Simulation summary

activated complex in the gas-phase reaction between HN(CH3)2 and Si(OCH3)(OSiH3)3 yielding Si(OH)(OSiH3)3 and N(CH3)3, singlet path; second reactant: a molecular model of a methoxy group; surface modeled: silica
functional: ωB97X-D3(BJ)
C-N distance (forming bond): 2.09 Å
C-N Mayer bond order (forming bond): 0.41

product complex for NH3 + Si(OCH3)(OSiH3)3 → Si(OH)(OSiH3)3 + CH3NH2 in the gas phase, singlet; second reactant: a molecular model of a methoxy group; surface modeled: silica
functional: ωB97X-D3(BJ)
C-N distance (bond that the reaction forms): 1.47 Å
C-N Mayer bond order (bond that the reaction forms): 1.02